{"formula": "Ga2Al3InP4As2", "sg": "#8", "xc": "PBE+D3(BJ)", "hole mass (harmonic mean over directions) [m_e]": 0.237}